Calculated properties

According to r2SCAN, a Zn atom (bonded to 4 O; 3.93 Å from the defect) at an O vacancy (charge 0; the missing O was bonded to 1 Ga and 2 Zn; nearest metals Ga at 1.6 Å, Zn at 1.7 Å, Zn at 2.1 Å, Zn at 2.9 Å and Ga at 3.0 Å) in amorphous InGaZnO4 of low density (5.24 g/cm³) (remark: such values missed their lab check; a learned potential made the glass; includes a lasting rearrangement of the glass) has a C_Q(⁶⁷Zn) of 21.9 MHz and a η (EFG) of 0.54.